Relaxed structures from a DFT study of these cases:
- N on O's site with added H near the interface of amorphous Al2O3 on amorphous In3GaZn2O8
- N on O's site near the interface of amorphous Al2O3 on amorphous In3GaZn2O8

They can include metastable forms and reference structures, such as a clean host or a free molecule. Learned potentials proposed many of the starting structures, and made any amorphous part.

A periodic cell (Al52Ga10HIn30NO157Zn20), relaxed in r2SCAN:
271
Lattice="11 0 0 0 11 0 0 0 26.1985" pbc="T T T"
O 7.535 9.478 0.233
O 0.332 10.071 0.199
In 8.228 3.525 0.386
In 2.541 3.729 0.634
O 5.528 7.159 0.61
Zn 6.947 0.246 0.81
Zn 3.604 0.327 0.774
O 9.223 5.189 0.978
Ga 5.711 5.265 1.034
O 5.961 3.19 1.141
In 3.458 7.45 1.103
In 9.392 9.116 1.069
O 1.308 7.732 1.153
O 3.835 5.209 1.403
In 0.085 6.026 1.416
Zn 0.03 2.409 1.62
O 9.161 2.237 1.692
O 3.265 9.664 1.738
O 3.276 2.027 1.907
Zn 1.329 9.72 1.953
O 1.025 3.962 2.264
O 5.839 0.122 2.406
O 9.428 7.494 2.388
O 0.85 0.788 2.56
O 8.838 10.529 2.554
O 6.514 5.623 2.73
Zn 8.442 5.733 2.682
In 5.312 2.12 2.784
O 3.93 7.235 3.167
Zn 4.086 5.17 3.406
Ga 10.307 0.094 3.504
Ga 2.327 1.534 3.472
Zn 8.837 2.731 3.513
O 0.546 6.499 3.605
O 0.224 9.44 3.612
In 4.258 9.445 3.579
O 7.137 1.967 3.934
O 9.408 4.509 3.976
Ga 10.169 7.73 4.099
In 7.244 10.704 4.132
O 4.67 3.511 4.202
O 6.148 8.924 4.157
O 3.549 0.375 4.272
In 0.611 4.409 4.303
Zn 2.291 7.112 4.29
In 6.384 6.886 4.532
O 10.021 1.516 4.586
O 2.616 5.273 4.813
O 1.746 2.549 4.898
O 8.505 7.126 4.986
O 2.93 8.717 5.193
Zn 1.16 9.482 5.357
In 6.29 2.864 5.627
O 6.807 4.977 5.644
O 8.826 10.177 5.554
O 10.807 8.097 5.866
O 6.32 0.486 5.978
In 8.909 5.005 6.022
Zn 4.29 0.474 6.057
In 3.122 3.863 6.163
O 0.037 4.794 6.281
O 5.203 6.979 6.269
In 9.154 1.057 6.458
Zn 1.194 1.53 6.551
O 4.494 2.358 6.617
O 8.121 2.957 6.734
In 8.855 8.412 6.82
O 1.185 10.601 6.878
Zn 0.387 6.519 6.996
In 3.825 8.179 7.151
Zn 5.856 5.494 7.294
O 10.626 1.916 7.545
O 9.33 6.435 7.622
O 4.308 10.258 7.618
O 2.107 2.838 7.736
N 1.777 7.635 7.821
O 4.138 4.743 8.027
O 7.221 8.805 8.046
In 6.428 10.773 7.997
Ga 0.93 9.348 8.196
O 8.338 0.591 8.37
In 3.993 2.585 8.699
H 2.013 7.158 8.693
In 7.766 2.795 8.839
O 10.152 9.186 8.822
O 5.933 1.718 8.918
O 6.798 4.837 8.889
In 0.362 3.067 9.062
Zn 8.597 5.607 9.204
O 4.498 7.976 9.243
O 9.44 3.881 9.686
O 1.775 9.756 9.81
In 3.963 10.101 9.809
In 6.541 8.152 9.929
O 3.295 1.09 10.003
In 4.683 5.356 9.982
In 9.293 0.095 10.123
O 6.042 10.204 10.322
O 10.826 1.423 10.421
O 1.813 3.769 10.388
O 8.451 7.174 10.414
Ga 10.052 8.089 10.355
Zn 1.498 0.545 10.622
O 4.604 3.352 10.683
Zn 2.098 8.061 10.787
O 7.944 1.687 10.865
Zn 5.94 1.781 10.918
O 0.448 7.051 10.872
O 3.117 6.394 11.118
O 5.992 6.445 11.21
O 9.783 9.552 11.535
Ga 3.005 2.796 11.559
In 9.274 2.918 11.837
O 3.435 9.253 11.846
In 1.406 5.301 11.872
Zn 7.874 6.328 12.149
O 2.121 1.324 12.314
In 4.525 7.388 12.398
O 10.842 4.007 12.46
O 7.986 4.491 12.627
Zn 5.783 10.41 12.592
O 5.316 1.226 12.659
O 6.197 8.597 12.706
O 2.91 4.104 12.856
O 10.036 1.391 13.314
Ga 9.926 8.953 13.298
O 8.676 7.571 13.479
Ga 0.856 1.445 13.605
O 0.639 8.394 13.743
In 2.501 9.483 13.694
O 0.909 5.66 14.053
O 3.404 7.543 14.061
Ga 5.897 2 14.212
O 5.673 3.852 14.245
Al 10.958 4.215 14.19
Al 7.514 4.177 14.295
Zn 3.837 4.432 14.409
O 7.701 2.383 14.483
In 7.141 8.543 14.59
O 6.419 10.52 14.643
O 1.357 10.968 14.59
O 0.949 2.877 14.75
O 9.417 9.908 14.825
Al 0.757 7.099 14.961
O 9.456 4.459 15.1
In 9.156 1.061 15.22
O 7.277 5.678 15.353
O 3.089 9.404 15.756
O 5.241 1.559 15.941
O 4.047 5.772 15.915
O 10.203 7.252 15.857
Al 3.645 7.641 15.891
O 5.629 7.685 15.935
Al 8.963 5.969 15.966
O 1.919 6.906 16.245
Al 6.169 0.065 16.287
O 3.016 3.532 16.283
Al 9.771 8.957 16.319
Al 1.833 10.538 16.294
Al 5.768 5.853 16.391
Al 1.229 2.647 16.513
O 8.081 8.461 16.627
O 10.398 2.059 16.702
Al 2.371 5.203 16.698
O 7.847 0.386 16.808
O 2.068 1.156 16.896
O 0.29 9.729 16.942
Al 4.541 2.866 16.962
O 0.651 4.329 17.03
O 5.732 4.182 17.223
Al 9.771 3.598 17.361
O 5.501 9.851 17.38
Al 6.535 8.279 17.491
O 8.88 5.184 17.555
O 8.035 2.895 17.809
O 3.858 7.765 17.871
O 6.605 6.42 17.965
Al 7.256 4.462 18.118
O 2.587 10.271 18.23
Al 7.91 1.243 18.348
Al 4.088 9.425 18.342
O 4.197 2.049 18.464
O 2.542 5.318 18.453
Al 2.534 1.154 18.728
Al 0.827 9.642 18.686
O 1.424 2.6 18.81
Al 2.695 6.981 18.95
Al 1.092 4.396 19.081
O 6.456 0.63 19.164
O 10.187 3.518 19.167
O 1.315 8.022 19.167
O 6.807 8.569 19.246
O 10.137 9.121 19.276
O 9.314 0.912 19.377
O 0.026 5.783 19.441
Al 10.871 1.881 19.532
O 0.776 0.236 19.56
Al 7.192 6.836 19.692
O 7.478 4.766 19.87
Al 9.417 5.064 19.938
Al 10.644 7.465 19.91
Al 5.061 1.577 19.974
O 8.903 6.837 20.032
O 4.513 9.397 20.137
Al 6.359 10.026 20.288
Al 9.458 10.38 20.269
O 3.331 0.918 20.414
O 3.407 6.814 20.552
O 1.81 4.344 20.902
O 5.906 6.426 20.868
O 5.894 2.868 20.965
O 7.948 10.239 21.072
O 0.411 1.933 21.276
Al 6.111 4.67 21.314
Al 4.8 7.8 21.299
O 5.548 0.399 21.386
Al 0.93 0.221 21.471
O 2.051 9.85 21.543
Al 3.768 10.512 21.485
O 9.814 4.659 21.622
Al 2.917 5.527 21.644
O 0.123 7.457 21.625
O 10.388 10.43 21.744
O 6.139 8.818 21.97
Al 1.345 3.124 22.089
O 4.335 4.6 22.199
Al 6.482 1.71 22.3
Al 1.672 8.181 22.39
Al 0.082 5.779 22.523
O 3.595 8.3 22.584
O 8.145 2.302 22.682
Al 7.527 9.596 22.659
O 7.156 4.872 22.822
O 1.859 6.33 22.807
O 2.736 2.434 23
Al 8.792 4.105 22.965
O 0.611 4.07 23.335
O 3.955 10.933 23.295
O 0.994 0.442 23.435
Al 10.415 10.009 23.437
Al 4.114 3.423 23.507
O 8.944 8.91 23.474
O 7.003 0.099 23.57
O 5.558 2.408 23.681
O 9.784 5.899 23.766
Al 2.629 0.883 23.885
O 0.715 8.825 23.86
O 4.958 6.437 24.071
Al 6.508 5.767 24.229
Al 4.098 7.907 24.212
Al 8.51 1.507 24.255
Al 5.383 10.801 24.349
Al 9.201 7.386 24.421
O 9.804 0.33 24.57
O 9.311 3.365 24.592
O 7.506 7.118 24.843
O 5.341 9.098 24.816
Al 0.035 3.862 24.966
O 3.972 3.391 25.29
O 2.773 8.043 25.346
Al 0.508 0.613 25.359
O 2.327 0.627 25.562
O 7.427 1.789 25.646
Al 5.649 2.584 25.585
O 6.55 4.605 25.565
Al 0.982 8.41 25.622
O 5.155 0.766 25.822
O 10.225 7.776 25.794
Al 6.503 8.215 25.83
O 0.434 2.339 25.857
O 0.992 4.96 25.966

A periodic cell (Al52Ga10HIn30NO157Zn20), relaxed in r2SCAN:
271
Lattice="11 0 0 0 11 0 0 0 26.1985" pbc="T T T"
O 7.55 9.49 0.243
O 0.332 10.084 0.205
In 8.245 3.513 0.41
In 2.549 3.766 0.636
O 5.561 7.174 0.616
Zn 6.925 0.249 0.796
Zn 3.596 0.357 0.757
O 9.193 5.201 1.012
Ga 5.737 5.284 1.027
In 3.478 7.474 1.078
O 1.323 7.747 1.141
In 9.4 9.136 1.093
O 5.983 3.197 1.161
O 3.861 5.231 1.389
In 0.058 6.067 1.39
Zn 0.046 2.421 1.621
O 9.18 2.241 1.74
O 3.279 9.696 1.722
O 3.317 2.059 1.901
Zn 1.344 9.71 1.96
O 1.042 3.969 2.265
O 5.88 0.126 2.429
O 9.414 7.509 2.414
O 0.871 0.802 2.57
O 8.879 10.535 2.611
Zn 8.429 5.731 2.728
In 5.357 2.123 2.815
O 6.484 5.63 2.77
O 3.949 7.283 3.131
Ga 2.365 1.534 3.437
Zn 4.194 5.234 3.376
Ga 10.357 0.084 3.547
Zn 8.899 2.712 3.575
O 0.564 6.541 3.574
O 0.268 9.439 3.633
In 4.297 9.465 3.554
O 7.184 1.968 3.976
O 9.421 4.508 3.998
Ga 10.175 7.742 4.121
O 3.612 0.417 4.243
O 4.725 3.538 4.237
Zn 2.315 7.161 4.249
O 6.169 8.928 4.186
In 7.277 10.698 4.167
In 0.638 4.491 4.283
In 6.42 6.9 4.604
O 10.139 1.492 4.688
O 2.671 5.317 4.742
O 1.812 2.586 4.871
O 8.521 7.115 5.027
O 2.976 8.746 5.173
Zn 1.194 9.44 5.421
O 8.833 10.177 5.612
In 6.338 2.803 5.707
O 6.83 4.945 5.704
O 10.809 8.097 5.876
O 6.326 0.499 6
In 3.281 3.851 5.967
Zn 4.276 0.398 6.061
In 8.946 5.027 6.059
O 0.072 4.885 6.242
Zn 1.006 1.557 6.28
O 5.222 6.972 6.324
In 9.175 1.034 6.543
O 4.434 2.295 6.629
O 8.175 2.941 6.787
In 8.905 8.415 6.914
O 1.174 10.685 6.851
Zn 0.479 6.565 7.059
In 3.82 8.167 7.187
Zn 5.903 5.502 7.354
O 10.717 1.962 7.558
O 4.311 10.23 7.612
O 9.367 6.426 7.671
O 2.082 3.334 7.758
N 1.823 7.713 7.88
In 6.424 10.745 8.021
O 4.224 4.717 8.101
O 7.253 8.793 8.132
H 2.285 4.181 8.197
Ga 0.987 9.427 8.223
O 8.361 0.578 8.413
In 4.046 2.573 8.698
O 10.187 9.191 8.833
O 5.971 1.739 8.862
In 7.782 2.789 8.904
O 6.852 4.827 8.949
In 0.29 3.007 9.199
Zn 8.642 5.635 9.273
O 4.527 8.048 9.374
Zn 2.203 7.294 9.723
O 9.421 3.871 9.759
O 3.185 1.109 9.871
O 1.77 9.717 9.888
In 3.889 10.09 9.853
In 4.889 5.203 10.089
In 6.59 8.256 10.087
In 9.276 0.032 10.174
O 6.013 10.357 10.227
O 1.806 3.764 10.388
Ga 10.168 8.057 10.361
O 10.797 1.371 10.473
O 8.506 7.209 10.459
Zn 1.466 0.463 10.667
O 4.634 3.229 10.713
O 0.487 6.875 10.717
Zn 5.966 1.477 10.883
O 7.954 1.639 10.892
O 3.185 6.277 11.034
O 6.041 6.438 11.268
Ga 3.006 2.782 11.557
O 9.84 9.508 11.55
In 9.234 2.884 11.918
In 1.401 5.309 11.903
O 3.71 9.565 12.017
Zn 7.898 6.325 12.165
In 4.459 7.503 12.228
O 2.11 1.327 12.298
O 10.845 3.959 12.485
O 6.264 8.634 12.561
O 5.276 1.255 12.682
O 8.009 4.494 12.672
Zn 5.465 10.371 12.786
O 2.898 4.095 12.853
O 10.029 1.37 13.334
Ga 9.905 8.945 13.316
O 8.68 7.543 13.52
Ga 0.857 1.447 13.602
In 2.435 9.441 13.634
O 0.605 8.359 13.752
O 3.422 7.522 13.977
O 0.883 5.645 14.063
Ga 5.88 2.04 14.196
Al 10.948 4.194 14.215
O 5.678 3.885 14.266
Al 7.512 4.18 14.328
Zn 3.852 4.495 14.363
O 7.697 2.379 14.478
In 7.097 8.503 14.532
O 1.322 10.944 14.559
O 6.308 10.433 14.66
O 0.94 2.858 14.771
O 9.389 9.908 14.829
Al 0.731 7.082 14.976
In 9.159 1.059 15.236
O 9.462 4.439 15.175
O 7.28 5.673 15.381
O 3.06 9.376 15.707
Al 3.639 7.634 15.83
O 5.239 1.565 15.926
O 4.04 5.765 15.893
O 10.201 7.246 15.89
O 5.613 7.676 15.913
Al 8.948 5.985 16.005
O 1.926 6.896 16.222
Al 6.132 0.054 16.279
O 3.003 3.525 16.296
Al 9.745 8.954 16.318
Al 1.819 10.518 16.252
Al 5.754 5.848 16.394
Al 1.237 2.636 16.537
O 8.063 8.434 16.61
O 10.395 2.045 16.725
Al 2.371 5.195 16.686
O 7.817 0.378 16.788
O 2.071 1.128 16.871
O 0.276 9.724 16.925
Al 4.53 2.862 16.953
O 0.641 4.332 17.026
O 5.714 4.182 17.233
Al 9.766 3.612 17.327
O 5.484 9.845 17.385
Al 6.52 8.277 17.476
O 8.872 5.195 17.594
O 8.026 2.896 17.786
O 3.855 7.752 17.857
O 6.586 6.422 17.964
Al 7.243 4.456 18.121
O 2.581 10.254 18.22
Al 7.899 1.243 18.326
Al 4.077 9.406 18.339
O 2.535 5.314 18.442
O 4.193 2.032 18.452
Al 2.531 1.133 18.705
Al 0.821 9.634 18.662
O 1.421 2.59 18.765
Al 2.691 6.976 18.935
O 10.187 3.517 19.15
Al 1.081 4.392 19.061
O 6.453 0.632 19.161
O 1.308 8.017 19.155
O 6.804 8.573 19.235
O 10.13 9.118 19.262
O 9.304 0.906 19.355
O 0.024 5.781 19.442
O 0.771 0.23 19.536
Al 10.863 1.875 19.495
Al 7.185 6.842 19.684
O 7.465 4.758 19.872
Al 9.41 5.062 19.917
Al 10.638 7.463 19.901
Al 5.053 1.575 19.966
O 8.896 6.836 20.025
O 4.51 9.392 20.135
Al 6.356 10.029 20.277
Al 9.45 10.379 20.253
O 3.319 0.912 20.406
O 3.402 6.813 20.541
O 1.813 4.333 20.885
O 5.904 6.43 20.865
O 5.879 2.869 20.964
O 7.944 10.24 21.067
O 0.416 1.931 21.245
Al 6.109 4.674 21.308
Al 4.797 7.802 21.287
Al 0.929 0.22 21.438
O 5.541 0.399 21.383
O 2.048 9.849 21.541
Al 3.765 10.511 21.478
O 9.802 4.666 21.613
Al 2.912 5.523 21.628
O 0.115 7.464 21.618
O 10.387 10.434 21.727
O 6.136 8.819 21.972
Al 1.341 3.119 22.072
O 4.332 4.609 22.203
Al 6.475 1.715 22.293
Al 1.667 8.178 22.381
Al 0.074 5.782 22.507
O 3.594 8.296 22.577
O 8.14 2.306 22.677
Al 7.526 9.599 22.653
O 7.152 4.874 22.822
O 1.852 6.325 22.791
O 2.733 2.436 22.994
Al 8.785 4.102 22.954
O 0.604 4.062 23.321
O 3.949 10.932 23.294
O 0.982 0.442 23.427
Al 10.421 10.025 23.423
Al 4.111 3.425 23.506
O 8.947 8.922 23.474
O 7.004 0.107 23.568
O 5.556 2.409 23.683
O 9.799 5.909 23.769
Al 2.617 0.882 23.871
O 0.708 8.826 23.858
O 4.966 6.447 24.092
Al 8.502 1.508 24.25
Al 6.516 5.771 24.23
Al 4.111 7.922 24.202
Al 5.382 10.815 24.343
Al 9.215 7.398 24.419
O 9.799 0.338 24.566
O 9.302 3.376 24.592
O 7.519 7.122 24.84
O 5.354 9.111 24.817
Al 0.03 3.868 24.953
O 3.975 3.402 25.292
O 2.783 8.066 25.335
Al 0.498 0.624 25.355
O 2.318 0.646 25.551
Al 5.658 2.606 25.59
O 6.554 4.601 25.566
Al 0.986 8.428 25.617
O 7.434 1.795 25.655
O 5.163 0.778 25.824
O 10.228 7.778 25.812
Al 6.523 8.226 25.823
O 0.416 2.348 25.856
O 0.975 4.969 25.966

A periodic cell (Al52Ga10HIn30NO157Zn20, charge +1, net moment 1 μB), relaxed in r2SCAN:
271
Lattice="11 0 0 0 11 0 0 0 26.1985" pbc="T T T"
O 0.36 10.136 0.204
In 8.306 3.491 0.328
O 7.541 9.461 0.257
In 2.533 3.771 0.597
O 5.588 7.124 0.606
Zn 6.882 0.205 0.819
Zn 3.568 0.38 0.753
Ga 5.743 5.237 1.027
O 9.226 5.191 0.994
In 3.504 7.463 1.072
In 9.395 9.162 1.127
O 5.982 3.181 1.162
O 1.354 7.782 1.171
O 3.864 5.219 1.389
In 0.071 6.106 1.39
Zn 0.039 2.487 1.573
O 9.179 2.251 1.739
O 3.284 9.717 1.714
O 3.32 2.077 1.9
Zn 1.347 9.738 1.952
O 1.044 3.998 2.27
O 9.38 7.518 2.443
O 5.857 0.109 2.468
O 0.858 0.839 2.547
O 8.85 10.56 2.624
Zn 8.425 5.721 2.683
In 5.352 2.124 2.813
O 6.485 5.615 2.783
O 3.967 7.299 3.129
Ga 2.353 1.557 3.416
Zn 4.182 5.233 3.363
Ga 10.352 0.139 3.499
In 4.312 9.496 3.529
Zn 8.88 2.734 3.558
O 0.549 6.57 3.587
O 0.23 9.47 3.625
O 7.179 1.969 3.981
O 9.404 4.525 4.002
Ga 10.154 7.756 4.139
O 4.719 3.539 4.239
Zn 2.314 7.173 4.208
O 6.153 8.936 4.237
In 7.27 10.7 4.19
O 3.575 0.425 4.251
In 0.619 4.516 4.274
In 6.413 6.897 4.594
O 10.124 1.494 4.701
O 2.663 5.335 4.736
O 1.79 2.604 4.851
O 8.514 7.141 5.073
O 2.957 8.755 5.158
Zn 1.181 9.485 5.366
In 6.335 2.821 5.701
O 6.816 4.958 5.725
O 8.794 10.163 5.663
In 3.259 3.836 5.925
O 10.826 8.118 5.907
O 6.313 0.517 6.012
Zn 4.263 0.44 6.053
In 8.928 5.031 6.057
Zn 0.954 1.58 6.232
O 0.053 4.887 6.247
O 5.21 6.978 6.325
In 9.153 1.035 6.548
O 4.437 2.329 6.645
O 8.171 2.944 6.791
O 1.206 10.711 6.81
In 8.861 8.416 6.933
Zn 0.397 6.57 7.09
In 3.826 8.234 7.107
Zn 5.869 5.506 7.367
O 10.72 1.912 7.58
O 4.293 10.269 7.61
O 2.074 3.378 7.734
O 9.366 6.439 7.683
N 1.775 7.76 7.835
In 6.404 10.747 8.023
H 2.306 4.221 8.167
O 4.214 4.749 8.175
O 7.193 8.76 8.182
Ga 0.948 9.501 8.185
O 8.338 0.565 8.415
In 4.032 2.608 8.706
O 10.167 9.22 8.8
O 5.948 1.732 8.883
In 7.77 2.782 8.901
O 6.86 4.821 8.953
In 0.305 3.022 9.179
Zn 8.643 5.628 9.28
O 4.231 8.059 9.314
O 9.426 3.864 9.727
Zn 2.384 7.373 9.725
O 3.152 1.154 9.894
O 1.73 9.751 9.852
In 3.85 10.146 9.852
In 4.948 5.17 10.134
In 9.281 0.045 10.167
In 6.673 8.303 10.178
O 5.963 10.316 10.205
Ga 10.252 8.078 10.32
O 1.844 3.745 10.37
O 10.777 1.406 10.48
O 0.643 6.916 10.547
O 8.604 7.206 10.471
Zn 1.427 0.477 10.682
O 4.659 3.213 10.743
Zn 5.964 1.53 10.909
O 7.946 1.628 10.889
O 3.251 6.268 11.08
O 6.076 6.516 11.206
O 9.894 9.512 11.523
Ga 3.015 2.739 11.561
In 9.246 2.884 11.886
In 1.458 5.301 11.862
O 3.705 9.558 12.01
Zn 7.976 6.316 12.159
O 2.098 1.296 12.314
In 4.495 7.516 12.274
O 10.846 4.011 12.401
O 6.293 8.669 12.542
O 7.946 4.472 12.573
O 5.252 1.262 12.688
Zn 5.448 10.385 12.813
O 2.902 4.06 12.85
O 10.021 1.391 13.326
Ga 9.918 8.968 13.303
O 8.688 7.569 13.491
Ga 0.845 1.436 13.619
In 2.438 9.456 13.647
O 0.615 8.36 13.719
O 0.913 5.659 14.007
O 3.434 7.533 13.991
Al 10.953 4.218 14.134
Ga 5.864 2.074 14.193
O 5.675 3.915 14.233
Al 7.529 4.203 14.271
Zn 3.84 4.5 14.366
O 7.683 2.397 14.455
In 7.113 8.503 14.544
O 1.303 10.94 14.579
O 0.92 2.883 14.744
O 6.292 10.419 14.659
O 9.393 9.92 14.816
Al 0.734 7.08 14.947
O 9.425 4.504 14.974
In 9.13 1.077 15.229
O 7.269 5.703 15.33
O 3.047 9.377 15.713
O 10.192 7.244 15.849
Al 3.637 7.634 15.848
O 5.222 1.57 15.911
O 4.039 5.765 15.9
Al 8.958 5.955 15.934
O 5.613 7.68 15.915
O 1.913 6.884 16.207
Al 6.113 0.056 16.273
O 2.987 3.525 16.288
Al 9.746 8.95 16.304
Al 1.806 10.515 16.276
Al 5.764 5.845 16.376
Al 1.209 2.644 16.51
O 8.06 8.466 16.605
O 10.371 2.063 16.704
Al 2.361 5.193 16.692
O 7.794 0.391 16.782
O 2.033 1.137 16.881
Al 4.521 2.865 16.949
O 0.264 9.713 16.94
O 0.621 4.317 17.055
O 5.726 4.173 17.212
Al 9.762 3.572 17.434
O 5.476 9.846 17.387
O 8.867 5.145 17.506
Al 6.523 8.279 17.475
O 8.022 2.87 17.845
O 3.846 7.754 17.853
O 6.606 6.411 17.953
Al 7.252 4.448 18.111
O 2.569 10.25 18.215
Al 7.89 1.211 18.347
Al 4.073 9.407 18.347
O 4.183 2.021 18.442
O 2.529 5.311 18.445
Al 2.515 1.128 18.711
Al 0.811 9.617 18.679
O 1.404 2.577 18.809
Al 2.697 6.971 18.94
Al 1.095 4.38 19.09
O 6.448 0.598 19.184
O 10.164 3.498 19.227
O 1.307 7.997 19.163
O 6.811 8.561 19.235
O 10.135 9.096 19.294
O 9.304 0.88 19.371
Al 10.863 1.854 19.546
O 0.015 5.748 19.493
O 0.77 0.213 19.565
Al 7.195 6.83 19.677
Al 5.039 1.543 19.949
O 7.482 4.748 19.87
Al 10.647 7.444 19.93
Al 9.409 5.049 20.016
O 8.9 6.821 20.054
O 4.513 9.376 20.141
Al 6.362 10 20.299
Al 9.455 10.357 20.28
O 3.332 0.879 20.4
O 3.423 6.798 20.534
O 5.874 2.852 20.932
O 1.838 4.317 20.884
O 5.913 6.412 20.855
O 7.949 10.214 21.094
O 0.412 1.917 21.285
Al 6.096 4.662 21.292
Al 4.806 7.782 21.283
O 5.537 0.373 21.41
Al 0.925 0.203 21.469
Al 3.763 10.479 21.499
Al 2.936 5.507 21.621
O 0.136 7.437 21.643
O 2.046 9.836 21.56
O 9.76 4.68 21.727
O 10.386 10.416 21.756
O 6.152 8.782 21.965
Al 1.376 3.102 22.078
O 4.35 4.583 22.191
Al 6.421 1.715 22.253
Al 1.687 8.165 22.401
Al 0.14 5.773 22.563
O 3.62 8.303 22.576
O 8.114 2.164 22.682
Al 7.554 9.514 22.662
O 7.146 4.796 22.805
O 1.92 6.332 22.792
Al 8.705 3.893 22.907
O 2.769 2.401 22.969
O 0.688 4.076 23.313
O 3.942 10.904 23.326
O 0.982 0.429 23.452
Al 4.122 3.408 23.504
O 8.985 8.871 23.49
Al 10.45 9.997 23.45
O 7.025 10.995 23.636
O 5.564 2.375 23.678
Al 2.619 0.881 23.887
O 0.735 8.808 23.882
O 10.117 5.961 23.99
O 5.01 6.422 24.065
Al 8.347 1.241 24.228
Al 6.55 5.723 24.221
Al 4.125 7.879 24.197
Al 5.369 10.757 24.37
Al 9.293 7.383 24.484
O 9.786 0.295 24.577
O 9.272 3.499 24.556
O 7.576 7.065 24.833
O 5.37 9.056 24.823
Al 10.967 4.089 24.903
O 3.992 3.397 25.284
O 2.806 8.053 25.341
Al 0.47 0.71 25.355
O 2.297 0.763 25.573
Al 5.666 2.594 25.596
O 6.562 4.554 25.556
Al 1.012 8.457 25.645
O 7.432 1.753 25.658
O 5.161 0.75 25.834
O 0.35 2.457 25.812
Al 6.555 8.171 25.812
O 10.242 7.837 25.897
O 1.023 5.041 25.982
